According to PBEsol, the Pt<sub>3</sub>In<sub>2</sub>(0001) surface (P6<sub>3</sub>/mmc) (6.9 Å slab) has a WF of 4.82 eV.
According to PBE, a neutral Ge interstitial in Si4GeC3 (P-43m) (32-atom cell) has a D(E) averaged from about 0.4 eV below to about 0.4 eV above E<sub>F</sub> of 0.096 states/eV per atom.